crystal  symmetry  case  method  remark  reduction of the lattice thermal conductivity at 300 K [%]  added thermal resistivity at 300 K [m K/kW]
In1 P1  -  tellurium-on-phosphorus substitution, q = +1, n_def = 1 × 10²⁰ cm⁻³, no scattering by free carriers  PBEsol (partly with r2SCAN force constants) + T-matrix and Boltzmann transport  the same calculation in r2SCAN missed its lab check on dopants that give free carriers; the defect's scattering is probably a little low  58  27
4H-SiC  -  erbium-on-carbon substitution, 4H, C(k) site, q = +3, off-center Er (vacancy-interstitial-like), no phonon-carrier scattering, n_def = 1×10²⁰ cm⁻³, orientational average  PBEsol (partly with r2SCAN force constants) + T-matrix and Boltzmann transport  the same calculation in r2SCAN missed its lab check on dopants that give free carriers; the defect's scattering is probably a little low; from a small supercell, whose images affect the defect strongly; sensitive to a small gap between the defect's levels  80  9.5
MgO  Fm-3m  H on O's site, charge +1, no free-carrier scattering, 1e20 defects/cm³  HSE06 (partly with r2SCAN force constants) + T-matrix and Boltzmann transport  the same calculation in r2SCAN missed its lab check on dopants that give free carriers; the defect's scattering is probably a little low  9.7  2.0
zinc blende GeSi  -  selenium-on-germanium substitution, ordered model, q = +1, S = 1/2, without phonon-carrier scattering, n_def = 1×10²⁰ cm⁻³  r2SCAN + T-matrix and Boltzmann transport  this method missed its lab check on dopants that give free carriers; leaves out scattering by the defect's spin or reorientation; the real, disordered material conducts heat much less well  69  18
wurtzite GaN  P63mc  Mg on Ga's site, charge -1, no free-carrier scattering, 1e20 defects/cm³, averaged over directions  PBEsol (partly with r2SCAN force constants) + T-matrix and Boltzmann transport  the same calculation in r2SCAN missed its lab check on dopants that give free carriers; the defect's scattering is probably a little low  30  1.9
As1 In1  -  erbium-on-indium substitution, electrically neutral, 1x10^20 defects/cc  HSE06 (partly with r2SCAN force constants) + T-matrix and Boltzmann transport  the same calculation in r2SCAN missed its lab check  46  31
Ge  -  interstitial magnesium, q = +2, n_def = 1 × 10²⁰ cm⁻³, no scattering by free carriers  HSE06 (partly with r2SCAN force constants) + T-matrix and Boltzmann transport  the same calculation in r2SCAN missed its lab check on dopants that give free carriers  20  3.8
monoclinic Ga₂O₃  -  chromium-on-gallium substitution, octahedral Ga position, charge q = 0, spin moment 3 μB, defect density 1e20 cm⁻³, isotropic average  r2SCAN + T-matrix and Boltzmann transport  this method missed its lab check; leaves out scattering by the defect's spin or reorientation; probably a little high, from the phonon mesh  2.5  1.4
cubic C  Fd-3m  interstitial aluminum, q = +2, S = 1/2, n_def = 1 × 10²⁰ cm⁻³, no scattering by free electrons or holes  HSE06 (partly with r2SCAN force constants) + T-matrix and Boltzmann transport  the same calculation in r2SCAN missed its lab check on dopants that give free carriers; leaves out scattering by the defect's spin or reorientation; from a small supercell, whose images affect the defect strongly  75  1.1
Ga1 Sb1  -  carbon-on-gallium substitution, q = +1, n_def = 1 × 10²⁰ cm⁻³, no scattering by free carriers  PBEsol (partly with r2SCAN force constants) + T-matrix and Boltzmann transport  the same calculation in r2SCAN missed its lab check on dopants that give free carriers; the defect's scattering is probably a little low; the host's gap nearly or wholly closes in this functional; sensitive to a small gap between the defect's levels  31  15
bixbyite In₂O₃  Ia-3  iron-on-indium substitution, S6-symmetric In site, charge +2, 3 unpaired electrons, no free-carrier scattering, 1e20 defects/cm³  HSE06 (partly with r2SCAN force constants) + T-matrix and Boltzmann transport  the same calculation in r2SCAN missed its lab check on dopants that give free carriers; the defect's scattering is probably a little low; leaves out scattering by the defect's spin or reorientation; the change in the bonds probably reaches beyond the atoms calculated  10  8.9
corundum (Al₂O₃)  -  iridium-on-aluminum substitution, isotropic average, with 1e20 neutral defects per cm³  HSE06 (partly with r2SCAN force constants) + T-matrix and Boltzmann transport  the same calculation in r2SCAN missed its lab check  34  14
Al1 Sb1  -  germanium-on-antimony substitution, q = -1, n_def = 1 × 10²⁰ cm⁻³, no scattering by free carriers  HSE06 (partly with r2SCAN force constants) + T-matrix and Boltzmann transport  the same calculation in r2SCAN missed its lab check on dopants that give free carriers; the defect's scattering is probably a little low  34  7.6
Al1 As1  -  interstitial copper, q = +1, n_def = 1 × 10²⁰ cm⁻³, no scattering by free carriers  r2SCAN + T-matrix and Boltzmann transport  this method missed its lab check on dopants that give free carriers; the defect's scattering is probably a little low  67  20
zinc-blende BP  F-43m  H on P's site, neutral, H relaxed off the site, 1e20 defects/cm³  PBEsol (partly with r2SCAN force constants) + T-matrix and Boltzmann transport  the same calculation in r2SCAN missed its lab check; from a small supercell, whose images affect the defect strongly  70  4.7
rhombohedral Ga1 In1 O4 Zn1  R3m  chromium-on-gallium substitution, ordered host, defect charge +1, spin moment 2 μB per defect, carrier scattering of phonons omitted, defect density 1E20/cm³, direction-averaged  HSE06 (partly with r2SCAN force constants) + T-matrix and Boltzmann transport  the same calculation in r2SCAN missed its lab check on dopants that give free carriers; the defect's scattering is probably a little low; leaves out scattering by the defect's spin or reorientation; the real, disordered material conducts heat much less well; probably a little high, from the phonon mesh  4.1  1.7
Al1 N1  -  manganese-on-aluminum substitution, 1 × 10^20 defects per cm^3, each with charge +2 and 2 unpaired electrons, no scattering by free carriers, mean over crystal directions  PBEsol (partly with r2SCAN force constants) + T-matrix and Boltzmann transport  the same calculation in r2SCAN missed its lab check on dopants that give free carriers; the defect's scattering is probably a little low; leaves out scattering by the defect's spin or reorientation  45  2.6
As1 Ga1  -  chlorine-on-arsenic substitution, q = +2, n_def = 1 × 10²⁰ cm⁻³, no scattering by free carriers  r2SCAN + T-matrix and Boltzmann transport  this method missed its lab check on dopants that give free carriers; the defect's scattering is probably a little low; rough, as a distortion around the defect is nearly unstable  54  28
monoclinic HfO₂  -  magnesium-on-hafnium substitution, direction-averaged, q = -2, n_def = 1e20 cm⁻³, carrier-phonon scattering not included  PBEsol (partly with r2SCAN force constants) + T-matrix and Boltzmann transport  the same calculation in r2SCAN missed its lab check on dopants that give free carriers; the defect's scattering is probably a little low; the host's anharmonic force constants fit less well than usual  17  15
O1 Zn1  -  sulfur-on-oxygen substitution, isotropic average, with 1e20 neutral defects per cm³  r2SCAN + T-matrix and Boltzmann transport  this method missed its lab check  18  4.6
wurtzite BeO  P6₃mc  carbon-on-beryllium substitution, direction-averaged, q = +2, n_def = 1e20 cm⁻³, carrier-phonon scattering not included  PBEsol (partly with r2SCAN force constants) + T-matrix and Boltzmann transport  the same calculation in r2SCAN missed its lab check on dopants that give free carriers; the defect's scattering is probably a little low  48  2.5
c-BAs  -  hafnium-on-boron substitution, charge state +1, off-center Hf, free-carrier scattering neglected, defect concentration 1×10²⁰ cm⁻³  HSE06 (partly with r2SCAN force constants) + T-matrix and Boltzmann transport  the same calculation in r2SCAN missed its lab check on dopants that give free carriers; from a small supercell, whose images affect the defect strongly  95  11
c-BN  -  interstitial arsenic, q = -1, n_def = 1 × 10²⁰ cm⁻³, no scattering by free carriers  r2SCAN + T-matrix and Boltzmann transport  this method missed its lab check on dopants that give free carriers; the defect's scattering is probably a little low  68  2.7
rutile SnO₂  -  scandium-on-tin substitution, direction-averaged, q = -1, n_def = 1e20 cm⁻³, carrier-phonon scattering not included  HSE06 (partly with r2SCAN force constants) + T-matrix and Boltzmann transport  the same calculation in r2SCAN missed its lab check on dopants that give free carriers; the defect's scattering is probably a little low  11  2.6